We ran PET-MAD-S 1.6 (machine-learned potential) on CdMgS2 (P3m1) and found that its energy of formation is -1.3 eV per atom. When MgRuAl (Amm2) is calculated with PBEsol, the energy of formation is -0.3 eV per atom. When NiPdPtSi3Zr3 (P-62m) is calculated with PBEsol, the energy of formation is -0.9 eV per atom. We ran HSE06 on La3Mg4Sr (I4_1/amd) (remark: doubtful: it includes the strain energy of another functional's geometry) and found that its energy of formation is -0.1 eV per atom.